* HfO2 (hafnium(IV) oxide) (Pca2_1), nearest-neighbor Zr_Hf–Va_O pair, q = -1, S = 1/2, 4-fold coordinated O site with a mean Hf–O distance of 2.18 Å, approximate C1 symmetry: r2SCAN on HSE06 geometries (remark: the electron may be partly the host's own) total net spin on hafnium atoms 0.36 electrons, total net spin on oxygen atoms 0.28 electrons, total net spin on zirconium atoms 0.36 electrons